{"compound": "K3AcBi2S6 (potassium actinium bismuth sulfide)", "space_group": "C2/m", "method": "r2SCAN+rVV10", "highest phonon frequency [cm-1]": 274, "highest longitudinal phonon frequency at gamma [cm-1]": 274, "mean phonon frequency [cm-1]": 145, "Debye temperature of the mean phonon frequency [K]": 279, "widest phonon gap [cm-1]": 0, "zero point energy [meV/atom]": 27.1}
{"compound": "NdPdBi", "space_group": "F-43m", "method": "r2SCAN+rVV10", "remark": "may be too low, without LO-TO splitting", "highest phonon frequency [cm-1]": 147}
{"compound": "CaCu4P2", "space_group": "P42/mnm", "method": "DFT (r2SCAN)", "highest phonon frequency [cm-1]": 347, "mean phonon frequency [cm-1]": 187, "Debye temperature of the mean phonon frequency [K]": 359, "widest phonon gap [cm-1]": 28, "zero point energy [meV/atom]": 34.8, "isochoric specific heat at 298 K [J/(g K)]": 0.454}
{"compound": "GeSiON2", "space_group": "P2_1", "method": "DFT (r2SCAN)", "highest phonon frequency [cm-1]": 1119, "highest longitudinal phonon frequency at gamma [cm-1]": 1119, "mean phonon frequency [cm-1]": 536, "Debye temperature of the mean phonon frequency [K]": 1028, "widest phonon gap [cm-1]": 175, "zero point energy [meV/atom]": 99.7}
{"compound": "Ca2Cu2ZrS5 (calcium copper zirconium sulfide)", "space_group": "C2/m", "method": "DFT (r2SCAN)", "remark": "may be too low, without LO-TO splitting", "highest phonon frequency [cm-1]": 342}
{"compound": "CaNi3C4O12", "space_group": "R32", "method": "r2SCAN+U", "highest phonon frequency [cm-1]": 1603, "highest longitudinal phonon frequency at gamma [cm-1]": 1600, "mean phonon frequency [cm-1]": 569, "Debye temperature of the mean phonon frequency [K]": 1091, "widest phonon gap [cm-1]": 284, "zero point energy [meV/atom]": 105.8}
{"compound": "CsNdZnTe3 (cesium neodymium zinc telluride)", "space_group": "Cmcm", "method": "r2SCAN+rVV10", "highest phonon frequency [cm-1]": 193, "highest longitudinal phonon frequency at gamma [cm-1]": 193, "mean phonon frequency [cm-1]": 94, "Debye temperature of the mean phonon frequency [K]": 180, "widest phonon gap [cm-1]": 0, "zero point energy [meV/atom]": 17.4}
{"compound": "Ti5B6 (titanium boride)", "space_group": "Cmmm", "method": "DFT (r2SCAN)", "highest phonon frequency [cm-1]": 839, "mean phonon frequency [cm-1]": 461, "Debye temperature of the mean phonon frequency [K]": 885, "widest phonon gap [cm-1]": 95, "zero point energy [meV/atom]": 85.8, "isochoric specific heat at 298 K [J/(g K)]": 0.604}